Calculations on VWO5 (P1) with DFT (r2SCAN) yield a lattice parameter a of 3.798 Å, a b-axis length of 3.933 Å, a cell parameter along the c axis of 6.334 Å, a calculated density of 5.791 g/cm^3, an average distance from each atom to its closest neighbor of 1.783 Å and a nearest-neighbor distance averaged over V atoms of 1.620 Å.
With DFT (r2SCAN), we obtain for In_Sr (10-fold site) in palmierite-type strontium orthovanadate (dopant: In, 8.33%) a lattice parameter a of 5.620 Å, a cell parameter along the c axis of 19.95 Å, an average distance from the impurity site to the 10 nearest atoms of 2.736 Å and a relative change in volume per atom of -0.448 %.
With DFT (r2SCAN), we obtain for Cd substituting for Lu in M'-LuTaO4 (P2/c) (1 in 4) a lattice parameter a of 5.014 Å, a b-axis length of 5.739 Å, a cell parameter along the c axis of 5.243 Å, an average distance from the impurity site to the 8 nearest atoms of 2.486 Å and a relative change in volume per atom of 4.944 %.
Calculations on Ge2Si9C (Cm, monoclinic) with DFT (r2SCAN) yield a lattice parameter a of 6.487 Å, a b-axis length of 11.25 Å and a cell parameter along the c axis of 6.489 Å.
Calculations on SrRh6Sb3As (P-6m2, hexagonal) with DFT (r2SCAN) yield a lattice parameter a of 7.514 Å and a cell parameter along the c axis of 3.988 Å.
With hybrid DFT (HSE06), we obtain for S substituting for O (site 4 of 5) in ScAlTiO5 (Cmc21) (1 in 30) a lattice parameter a of 3.728 Å, a b-axis length of 10.01 Å, a cell parameter along the c axis of 9.852 Å, an average distance from the impurity site to the 3 nearest atoms of 2.375 Å and a relative change in volume per atom of 2.102 %.
Calculations on Fe substituting for Al in delafossite CuAlO2 (R-3m) (1 in 16) with DFT (r2SCAN) yield a lattice parameter a of 2.857 Å, a cell parameter along the c axis of 16.95 Å, an average distance from the impurity site to the 6 nearest atoms of 2.007 Å and a relative change in volume per atom of 0.900 %.
Calculations on Ga_Cd in Cs3CdBr5 (I4/mcm, tetragonal) (1/4 substitution) with hybrid DFT (HSE06) yield a lattice parameter a of 9.787 Å, a cell parameter along the c axis of 16.09 Å, an average distance from the impurity site to the 4 nearest atoms of 2.577 Å and a relative change in volume per atom of 0.005 %.
Calculations on As_S (next to 3 Cd and 3 Pb) in Pb3CdS2Se2 (R3m, rhombohedral) (1/8 substitution) with DFT (r2SCAN) yield a lattice parameter a of 4.214 Å, a cell parameter along the c axis of 41.20 Å, an average distance from the impurity site to the 6 nearest atoms of 2.908 Å and a relative change in volume per atom of 0.317 %.
With DFT (r2SCAN), we obtain for In_Zn in La5Zn2Sn (I4/mcm, tetragonal) (1/8 substitution) a lattice parameter a of 8.645 Å, a cell parameter along the c axis of 13.31 Å, an average distance from the impurity site to the 9 nearest atoms of 3.334 Å and a relative change in volume per atom of 0.937 %.
Calculations on MnPdO4 (P2_1/c, monoclinic) with DFT (r2SCAN) yield a lattice parameter a of 5.431 Å, a b-axis length of 4.363 Å and a cell parameter along the c axis of 5.413 Å.
With DFT (r2SCAN), we obtain for O substituting for N (site 2 of 2) in Ti8Al4CN3 (P-3m1) (16.7% O) a lattice parameter a of 2.994 Å, a cell parameter along the c axis of 27.34 Å, an average distance from the impurity site to the 6 nearest atoms of 2.140 Å and a relative change in volume per atom of -0.175 %.